DFT results

formula	symmetry	system	method	result
rhombohedral In4As3Sb	R3m	biaxially strained by -0.5% in the (0001) plane	GFN1-xTB (tight binding)	E_strain 0.339 meV per atom; mean in-plane stress (negative in compression) -0.358 GPa
tetragonal AlSb	P4_2/mnm	uniaxially strained by -1.5% along [110], zero transverse strain	LDA	E_strain 1.528 meV per atom; σ (uniaxial, tension positive) -1.084 GPa
hexagonal Hf2N2Se	P6_3/mmc	biaxially strained by -0.75% in the (0001) plane	r²SCAN	E_strain 1.947 meV per atom; mean in-plane stress (negative in compression) -2.820 GPa
tetragonal GaBP2	P-4m2	biaxially strained by +2.4% in the (110) plane	WC	E_strain 11.67 meV per atom; mean in-plane stress (negative in compression) 4.844 GPa